Simulation summary

Sr4Ag2Cu2Bi3As (Imm2, No. 44) / r²SCAN / formation energy from the elements -0.70 eV/atom